Computed values

Within HSE, the niobium–fluorine complex (Nb(Hf)–F(i)) in monoclinic hafnium oxide (minimum-energy configuration at every charge state) (remark: the supercell may bias an open shell's anisotropy; not checked against measurements) is found to have a strain derivative of the defect formation energy, dE_f/dε, for biaxial tension in the (001) plane, q = +1, EF at the VBM of 54 meV/% and a dE_f/dε (uniaxial stress ∥ [100], tensile ε > 0, q = +1, EF = E_VBM) of 83 meV/%.

The chlorine–yttrium complex (Cl(O)–Y(Zr)) in monoclinic zirconia (minimum-energy configuration at every charge state) was studied in DD-r2SCAN (remark: the supercell may bias an open shell's anisotropy; unreliable, as a carrier is only weakly bound; not checked against measurements), where its strain derivative of the defect formation energy, dE_f/dε, for biaxial tension in the (001) plane, q = -1, EF at the VBM equals -382 meV/% and its dE_f/dε (uniaxial stress ∥ [100], tensile ε > 0, q = -1, EF = E_VBM) equals -87 meV/%.

Within HSEsol, the yttrium–zinc complex (Y(Al)–Zn(Al)) in alpha-alumina (minimum-energy configuration at every charge state) (remark: the supercell may bias an open shell's anisotropy; not checked against measurements) is found to have a slope of the defect formation energy versus biaxial strain in the (001) plane (tensile positive) for charge state 0 of -536 meV/%, a strain derivative of the defect formation energy for uniaxial stress along [100] (tensile strain positive), charge state 0, minimum over defect orientations of -228 meV/% and a strain derivative of the defect formation energy for uniaxial stress along [100] (tensile strain positive), charge state 0, maximum over defect orientations of -162 meV/%.

The aluminum–carbon complex (Al(Si)–C(Si)) in α-quartz silica (minimum-energy configuration at every charge state) was studied in DD-r2SCAN (remark: the supercell may bias an open shell's anisotropy; not checked against measurements), where its strain derivative of the defect formation energy, dE_f/dε, for biaxial tension in the (001) plane, q = +1, EF at the VBM equals 5 meV/%, its strain sensitivity of the defect formation energy under [100] uniaxial tensile stress, signed minimum over orientations (q = +1, Fermi level at VBM) equals -20 meV/% and its maximum strain derivative of the defect formation energy over orientations, uniaxial tension along [100], charge state +1, Fermi level at the VBM equals 42 meV/%.

The boron–titanium complex (B(Mg)–Ti(Mg)) in periclase (magnesium oxide) (minimum-energy configuration at every charge state) was studied in DD-r2SCAN (remark: the supercell may bias an open shell's anisotropy; not checked against measurements), where its lower bound over defect orientations of the formation energy change per unit tensile biaxial strain in the (001) plane, charge +1, Fermi level at VBM equals -110 meV/%, its maximum dE_f/dε over defect orientations for biaxial tensile strain in the (001) plane, q = +1, EF at the VBM equals -100 meV/%, its strain sensitivity of the defect formation energy under [110] uniaxial tensile stress, signed minimum over orientations (q = +1, Fermi level at VBM) equals -79 meV/% and its maximum strain derivative of the defect formation energy over orientations, uniaxial tension along [110], charge state +1, Fermi level at the VBM equals -15 meV/%.

Within HSE, the iron–sulfur complex (Fe(Ga)–S(O)) in monoclinic gallium oxide (minimum-energy configuration at every charge state) (remark: the supercell may bias an open shell's anisotropy; not checked against measurements) is found to have a strain derivative of the defect formation energy, dE_f/dε, for biaxial tension in the (001) plane, q = -1, EF at the VBM of -177 meV/% and a dE_f/dε (uniaxial stress ∥ [100], tensile ε > 0, q = -1, EF = E_VBM) of -14 meV/%.